MgCu2SiSSe3 (space group Cm), -1.6% biaxial strain in the (001) plane by MS2 → m_e* 0.18 m_e
C18H16N4O2 (space group P-1) by GLLB-SC (remark: doubtful) → m_e* 5.83 m_e
wurtzite CdTe (space group P63mc), +3% shear strain between [0001] and [11-20] by r²SCAN → m_e* 0.09 m_e; vs measured: unstrained CdTe (phase not stated): electron mass = 0.096 m_e (zone-centre band edge, estimated for 0 K)
Pb4CaTe5 (space group R-3m) by r²SCAN → m_e* 0.20 m_e
In2B3N5 (space group I-4m2, no. 119), at a pressure of 4 GPa by LAK → m_e* 0.26 m_e
Sr10N4SeS3 (space group P1, no. 1), (010) biaxial strain, ε = -2% by HSE03 → m_e* 0.31 m_e
BaHSeBr (space group P63mc) by GGA-PBEsol → m_e* 0.73 m_e
Pb4HgSSe4 (space group I4/m, no. 87) by r²SCAN (remark: doubtful: the gap is so narrow that the bands may be inverted) → m_e* 0.18 m_e
ZnMgCs2P2 (space group P-4m2, no. 115) by r²SCAN → m_e* 0.28 m_e
C6H6IP (space group P21/m) by rVV10 → m_e* 1.21 m_e
C10H4F2O2S (space group Pnma, no. 62) by LDA → m_e* 3.13 m_e
C3H5AuClN (space group P2_1/m, no. 11), at a pressure of 2 GPa by rVV10 → m_e* 1.94 m_e
V2Ag3LiK2O8 (space group P-4, no. 81), +2% (001) biaxial strain, out-of-plane dimension fixed by r²SCAN → m_e* 0.95 m_e
C9H11ClN2O (space group P-1, no. 2), at a pressure of 2 GPa by rVV10 (remark: doubtful) → m_e* 4.87 m_e
Sb2STe2 (space group P2/m, no. 10) by r2SCAN+D4 (remark: doubtful: the gap is so narrow that the bands may be inverted) → m_e* 0.19 m_e
AsF3 (space group P63/mmc) by GGA-PBEsol → m_e* 2.12 m_e
Ga2Mg2O2Se3 (space group P-3m1, no. 164) by HSE06+D3(BJ) → m_e* 0.22 m_e
Si2CN4 (space group Aea2, no. 41), (010) biaxial strain, ε = -3% by GGA-PBEsol → m_e* 0.88 m_e
C12H10Cl2HgN2O4 (space group P-1, no. 2) by rVV10 → m_e* 4.82 m_e
Pb2SSe (space group R3m, no. 160) by LDA (VWN) (remark: doubtful) → m_e* 0.30 m_e
C4H5BrClN3 (space group P-1, no. 2), at a pressure of 0.5 GPa by HSE06+D3(BJ) (remark: doubtful) → m_e* 3.41 m_e
methyl cyanide (C2H3N) (space group P2_1/c, no. 14), at a pressure of 6 GPa by r2SCAN+D3(BJ)-ATM → m_e* 1.31 m_e
AlAgGeS4 (space group C2, no. 5) by r²SCAN → m_e* 0.97 m_e
LiIn2AsS2 (space group I-4m2) by LDA → m_e* 0.10 m_e